First-principles data

Formula; Space group; Case; Method; Remark; Result
C; Fd-3m; vacancy of C next to a vacancy of C, charge +1, spin 1/2, about Cs symmetry, nucleus: C with 4 C at 1.54 to 1.56 Å, 2.43 Å from the atom with the most spin, mean of 2 alike, the lower in isotropic coupling's size of 2 such; r2SCAN on HSE06 geometries; may be spin-contaminated; local spin population from Voronoi analysis 0.023 electrons
α-quartz SiO2; -; F interstitial adjacent to the F interstitial, charge -1, spin 1/2, about C1 symmetry, nucleus: O with 2 Si at 1.61 to 1.62 Å, 2.61 Å from the atom with the most spin; DD-PBE0 on HSE06 geometries; "this charge is never the stable one; HSE06, which gave the structure, may spread the hole too far"; "¹⁷O hyperfine coupling (A_xx + A_yy + A_zz)/3 -11.1 MHz; electron–nuclear dipolar coupling constant T for ¹⁷O (A∥ = A_iso + 2T) -3.99 MHz; ¹⁷O quadrupolar coupling constant C_Q -5.71 MHz; local spin population from Voronoi analysis 0.020 electrons"
amorphous In-Ga-Zn oxide (In:Ga:Zn = 1:1:4); -; "O atom (bonded to 4 Zn; 4.00 Å from the defect) at interstitial H (charge -1; as a hydroxyl; nearest metals Zn at 2.5 Å, In at 2.5 Å, Zn at 2.6 Å, Zn at 2.6 Å and In at 2.7 Å)"; HSE06 on r2SCAN geometries; "such values missed their lab check; a learned potential made the glass; it may ionize in a larger cell; metals trap two of the electrons, and in HSE06 such forms are almost never as stable as charge +1; includes a lasting rearrangement of the glass; the sign means little, as η is near 1"; ¹⁷O quadrupolar coupling constant C_Q -2.37 MHz
3C-SiC; F-43m; Mn on C's site, charge +1, 2 unpaired electrons, Mn relaxed off the site, like an interstitial beside a vacancy; PBEsol (partly with r2SCAN force constants) + T-matrix; "not checked against measurements; the defect's scattering is probably a little low; a weak resonance can come from the cell's size; leaves out scattering by the defect's spin or reorientation; from a small supercell, whose images affect the defect strongly"; phonon-scattering resonance frequency f_res 3.5 THz